First-principles data

Crystal  System  Functional  Effective coordination number of Gd  Mean bond length of Gd [Å]  Effective coordination number of Hf  Mean bond length of Hf [Å]  Effective coordination number of Zr  Mean bond length of Zr [Å]
polar o-Hf0.5Zr0.5O2 with 12.5% of the cations replaced by Gd and 3.12% of the O sites left vacant as compensation  coherent with the (111) plane of the polar phase at 0% biaxial strain, in its own most stable orientation, one SQS supercell (Hf14Zr14Gd4O62)  r²SCAN+rVV10  6.8  2.321  6.5  2.123  6.6  2.145